At the r2SCAN+rVV10 with HSE06 band edges level, a cubic LiCl(100)/orthorhombic ZrO₂(100) junction shows a ΔEv (film relative to the substrate) of -0.0208 eV and a ΔEc (film relative to the substrate) of 2.37 eV.
At the r2SCAN with HSE06 band edges level, a TiSi₂/BeTe(110) stack (remark: this method failed a lab check: a barrier's change between two contacts on one III–V crystal; this method failed a lab check: a barrier's change between two nitrides or other such compounds on Si or Ge) shows a Schottky barrier height for electrons of 1.87 eV and a Schottky barrier height for holes of 0.536 eV.